Formula; Case; Method; Remark; Stable charge with the Fermi level at the VBM of 4H-SiC [e]; Stable charge with the Fermi level at the CBM of 4H-SiC [e]
V_C near the interface of Al2O3 on the 4H polytype of SiC, (0001) face; Al2O3 on silicon-face (0001) 4H-SiC, site in the SiC 4.0 Å away from interface 1, with 4 nearest-neighbour Si; r2SCAN; "one site in one model; shallow levels aren't counted"; 2; -2
interstitial oxygen near the 4H-SiC(1-100)/SiO2 interface; depth 0.0 Å on the 4H-SiC side of interface 2, 1-C/1-Si bonded at q = +1, 2-fold Si bonded at q = -2; HSE06; "one site in one model; shallow levels aren't counted; the defect moves or rebonds away from this site"; 0.00; -2